DFT results

According to the Wannier-Mott model (on r2SCAN's masses and permittivity), CdZnSe₂ (P4̄m2) has a Wannier-Mott exciton binding energy of 0.025 eV and an exciton radius in the hydrogenic Wannier-Mott model of 44.8 Å.